First-principles data

Formula; Space group; Functional; Result
monoclinic GePb3C3Sn; Pm; MS2; D(E) averaged from about 0.2 eV below to about 0.2 eV above E_F 0.174 states/eV per atom
orthorhombic BaSnZr2O6; Cmcm; PBE; formation energy from the elements -2.87 eV/atom